First-principles data

DFT (r2SCAN) run on monoclinic AuCuS2Se2 (space group No. 11) finished: cell volume per atom = 21 A^3/atom
r2SCAN+rVV10 run on tetragonal cesium chloride CsCl2 (space group No. 139) finished: cell volume per atom = 37 A^3/atom
r2SCAN+rVV10 run on tetragonal yttrium tin selenide Y5SnSe4 (space group No. 87) finished: cell volume per atom = 25 A^3/atom
DFT (r2SCAN) run on Ti5SiSb2 (space group I4/mcm) finished: cell volume per atom = 17 A^3/atom